[r2SCAN+rVV10] Rb3Sc3ZrSe8 [R-3m]: energy of formation = -1.83 eV per atom